First-principles data

Calculations on an In_B center in monoclinic Ga2BP3 (Cm) (1 out of 6) with r2SCAN yield a lattice constant a of 6.397 Å, a lattice constant b of 11.08 Å, a lattice constant c of 6.409 Å, a mean distance from the doped site to its 4 nearest neighbours of 2.488 Å and a change in volume per atom of 4.331 %.
With r²SCAN+rVV10+SOC, we obtain for a Ge_Si center (next to 2 Ag and 1 Si) in monoclinic Y3Ag2Si4 (C2/m) (1 out of 12) a density of states within about 0.4 eV of the Fermi level of 0.339 states/eV per atom.